DFT results

Calculations on the etch step (*O)2SiCl2 + HF(g) → (*O)SiCl2F + *OH (HF breaking the Si-O back bond; once the site has reacted with 1 HCl) on α-cristobalite SiO2(101) with 4.9 single silanols per nm² (1.63 nm² cell) with r2SCAN+rVV10 yield a zero-point energy term ΔZPE in the reaction barrier from the adsorbed state of -0.07 eV, a zero-point vibrational energy (ZPVE) contribution to the transition state energy relative to isolated reactants of 0.01 eV, a ZPE correction to the reactant adsorption energy of 0.08 eV and a ZPE correction to the reaction energy (separated reactants → product) of 0.11 eV.
With r2SCAN+rVV10, we obtain for the etch step (*Si)2(*SiH)SiF + HF(g) + H2O(g) → (*Si)2SiF2 + *SiH2 + H2O(g) (HF breaking the Si-Si dimer bond, with H2O as the proton's relay) on (2×1)-reconstructed Si(100) carrying one H on every dimer atom (simulation cell with a 1.18 nm² cross-section parallel to the surface) a difference in zero-point energy between the transition state and the adsorbed state (TS minus adsorbed) of -0.05 eV, a ZPE correction to E$_{TS}$ (referenced to separated reactants) of 0.12 eV, a zero-point correction to the co-adsorption energy of both molecules before reaction of 0.16 eV and a zero-point energy correction to the reaction energy, from separated reactants to separated products of 0.03 eV.
With r2SCAN+rVV10, we obtain for the reaction H* + H* → H2(g) (recombinative desorption) at facing atoms of two dimer rows (Si-H and Ge-H) on H-covered Si(001)-2×1 (2.36 nm² cell) a zero-point correction to the activation barrier of -0.14 eV and a zero-point vibrational energy (ZPVE) correction to the reaction energy for forming the separated products of -0.15 eV.